Calculated properties

At the DFT (PBEsol) level, aluminum at the magnesium position in Mg-Au-Ag compound MgAuAg$_{3}$ (C2/c) (1 of 6 replaced) shows a substitutional energy of 0.43 eV.
According to r2SCAN+rVV10+SOC, the (010) surface of RbInP (C2/m) (6.2 Å film) has a calculated minimum direct band gap of 0.600 eV.
At the r2SCAN+rVV10 level, MnSr$_{2}$O$_{3}$F(100) surface (P4/nmm) (d$_{slab}$ = 7.6 Å) (remark: not the ground state; doubtful: it includes the strain energy of another functional's geometry) shows a γ$_{surf}$ of 0.92 J/m^2.
At the r2SCAN meta-GGA level, tin at the aluminum position (site 1 of 2) in Ti-Nb-Al compound TiNbAl$_{2}$ (I$\bar{4}$m2) (1 of 18 replaced) shows a substitutional energy of 0.40 eV.
At the rMS-RPBEl level, neutral antisite palladium on the lanthanum sublattice in lanthanum palladium indium silicide La$_{2}$Pd$_{3}$InSi$_{4}$ (P$\bar{4}$m2) (pure-element reservoirs, 30-atom supercell) (remark: doubtful: it includes the strain energy of another functional's geometry) shows an E$_{form}$ of 3.86 eV.
At the r2SCAN+D3(BJ) level, the (11$\bar{2}$0) face of potassium copper iridium hydride K$_{2}$CuIrH$_{6}$ (P$\bar{3}$m1) (d$_{slab}$ = 11.3 Å) shows a γ$_{surf}$ of 0.49 J/m^2.
At the r2SCAN meta-GGA level, indium at the germanium position (next to 3 Ge, 2 Ni, 2 Pd and 2 Zr) in zirconium palladium nickel germanide Zr$_{2}$PdNiGe$_{4}$ (Pm) (1 of 16 replaced) shows a D(E) averaged from about 0.4 eV below to about 0.4 eV above E$_{F}$ of 0.356 states/eV per atom.
At the HSE06 hybrid DFT level, barium at the lutetium position in trigonal LuH$_{3}$ (1 of 6 replaced) shows a calculated occupied-unoccupied gap of 0.000 eV.
According to AM05, C11b PdTi$_{2}$(101) surface (d$_{slab}$ = 5.9 Å) (remark: doubtful: it includes the strain energy of another functional's geometry) has a γ$_{surf}$ of 2.38 J/m^2.
At the r2SCAN meta-GGA level, the (10-10) surface of CaAuAl (P-62m) (12.3 Å film) shows a D(E) averaged from about 0.2 eV below to about 0.2 eV above E$_{F}$ of 0.499 states/eV per atom.
At the DFT (PBEsol) level, the V-Cr-W compound V$_{8}$CrW$_{3}$ (C2/m) shows a cell volume per atom of 13.5 Å^3/atom.
At the r2SCAN meta-GGA level, neutral antisite platinum on the palladium sublattice (site 3 of 4) in Nb-Pt-Pd compound Nb$_{2}$PtPd$_{9}$ (P4/mmm) (24 atoms/cell) shows an average outward movement of the atoms coordinating the defect site of 0.004 Å and a largest displacement of a host atom of 0.012 Å.
According to PET-OMat-S (machine-learned potential), silicon at the indium position in iron indium nitride Fe$_{7}$InN$_{2}$ (Fm$\bar{3}$m) (1 of 4 replaced) has a substitutional energy of -0.98 eV.
At the r2SCAN meta-GGA level, germanium at the aluminum position in Hf-Ni-Al compound Hf$_{4}$NiAl (I422) (1 of 4 replaced) shows a D(E) averaged from about 0.4 eV below to about 0.4 eV above E$_{F}$ of 1.037 states/eV per atom.
At the vdW-DF-cx level, Hf$_{3}$C$_{2}$N(10$\bar{1}$0) surface (P$\bar{3}$m1) (d$_{slab}$ = 5.6 Å) (remark: doubtful: it includes the strain energy of another functional's geometry) shows a γ$_{surf}$ of 4.35 J/m^2.
At the MACE-MPA-0 (machine-learned potential) level, a neutral platinum vacancy (next to 1 S, 3 Se and 2 Te) in Pt$_{4}$SSe$_{5}$Te$_{2}$ (Pm) (pure-element reservoirs, 24-atom supercell) (remark: doubtful: it includes the strain energy of another functional's geometry) shows an E$_{form}$ of 2.32 eV.
According to DFT (PBEsol), La2Cu2O5 (C2/m) has a D(E) averaged from about 0.4 eV below to about 0.4 eV above E$_{F}$ of 0.234 states/eV per atom.
At the DFT (PBEsol) level, the (100) face of calcium lanthanum arsenide CaLa$_{2}$As$_{2}$ (P4/mbm) (d$_{slab}$ = 4.0 Å) shows a D(E) averaged from about 0.2 eV below to about 0.2 eV above E$_{F}$ of 1.388 states/eV per atom.
According to r2SCAN+D3(BJ), the indium gallium selenide In$_{3}$GaSe$_{4}$ (P3m1) has a length of lattice vector a of 3.951 Å and a lattice parameter c of 16.72 Å.
At the DFT-LDA level, a neutral tin vacancy (site 2 of 2) in cadmium tin selenide CdSnSe$_{2}$ (P$\bar{1}$) (pure-element reservoirs, 24-atom supercell) (remark: doubtful: it includes the strain energy of another functional's geometry) shows an E$_{form}$ of 1.11 eV.
According to r2SCAN meta-GGA, manganese at the copper position in Sc-Ni-Cu compound ScNiCu (I4mm) (1 of 9 replaced) has a D(E) averaged from about 0.4 eV below to about 0.4 eV above E$_{F}$ of 0.655 states/eV per atom, a spin polarisation in the vicinity of the Fermi level of -8.21 %, a net spin magnetic moment per cell of 5.031 μ_B and a maximum local spin moment of 3.946 μ_B.
At the DFT-LDA level, Al$_{3}$Cu$_{2}$NiZrSc$_{2}$ (Amm2) shows a D(E) averaged from about 0.4 eV below to about 0.4 eV above E$_{F}$ of 0.618 states/eV per atom.
According to M06-SX, a neutral ruthenium vacancy in lithium scandium ruthenium oxide LiSc$_{2}$RuO$_{6}$ (P2$_{1}$/c) (40 atoms/cell) (remark: not the ground state; doubtful: a hybrid seldom loses a moment, so this one has probably kept a false state from its start) has a calculated largest spacing between adjacent energy levels near the Fermi level of 0.761 eV, a calculated occupied-unoccupied gap of 0.761 eV, a net spin magnetic moment per cell of 0.000 μ_B and a maximum local spin moment of 1.504 μ_B.
At the HSE06 hybrid DFT level, the (100) face of cadmium zinc telluride CdZn$_{2}$Te$_{3}$ (Cmc2$_{1}$) (d$_{slab}$ = 19.7 Å) shows an EA of 3.48 eV.
At the HSE06 hybrid DFT level, a neutral Se vacancy (site 1 of 2) in MnSe (R-3m) (24-atom cell) (remark: not the ground state) shows a net spin magnetic moment per cell of 56.21 μ_B and a maximum local spin moment of 4.622 μ_B.
At the SevenNet-0 (machine-learned potential) level, the chromium molybdenum silver sulfide CrMoAg$_{6}$S$_{8}$ (Amm2) shows a bulk modulus K of 52 GPa.
At the DFT (PBEsol) level, the Y-Ru-Ag compound Y$_{5}$RuAg$_{4}$ (P4/mmm) shows a D(E) averaged from about 0.2 eV below to about 0.2 eV above E$_{F}$ of 0.676 states/eV per atom.
At the SCAN+rVV10 level, the Ti-Ag-Zn compound Ti$_{4}$AgZn (P4/mmm) shows a cell volume per atom of 16.3 Å^3/atom.
At the r2SCAN meta-GGA level, Zn$_{6}$HgCdTe$_{7}$Se (Cm) shows an effective mass of electrons of 0.10 m_0.
According to HSEsol, a neutral In vacancy in TlSe-type InGaSe2 (I4/mcm) (32-atom cell) (remark: doubtful: a reported test of magnetic order or of stability may not show what is said of it) has a D(E) averaged from about 0.4 eV below to about 0.4 eV above E$_{F}$ of 0.203 states/eV per atom.
According to r2SCAN+rVV10, the (010) face of cesium aluminum antimonide Cs$_{6}$AlSb$_{3}$ (P2$_{1}$/m) (d$_{slab}$ = 9.7 Å) has an EA of 1.79 eV.
At the r2SCAN+rVV10 level, the (110) face of Mo-Co-Ga compound MoCoGa (I4mm) (d$_{slab}$ = 13.7 Å) shows a calculated energy gap of 0.00 eV.